DFT results

PBEsol on HSE06 geometries gives a strontium substitutional on aluminum in wurtzite aluminum nitride (charge +1, spin 1, about Cs symmetry, nucleus: Al with 4 N at 1.85 to 1.94 Å, 1.94 Å from the atom with the most spin, mean of 2 alike) a ²⁷Al CQ of 7.97 MHz and an atomic spin population (Voronoi partitioning) of 0.002 electrons.